TiN(111)/orthorhombic Hf0.5Zr0.5O2/TiN(111) stack, added Al atom (bonded to 3 O at 1.83 to 1.92 Å and 1 Ti at 2.88 Å; 2.8 Å into the orthorhombic Hf0.5Zr0.5O2 from the electrode's outer plane that the polarization points towards) at Al on Zr's site (2.8 Å into the orthorhombic Hf0.5Zr0.5O2 from the electrode's outer plane that the polarization points towards) in a stack | LAK ΔSCF on r2SCAN geometries (remark: atoms' shifts narrowly missed their lab check; one small model of the interface; the stack's own moments are left out; the oxide's binding energies are probably too high) | Al 2p BE (vs. EF, calibrated to one measured line) 74.51 eV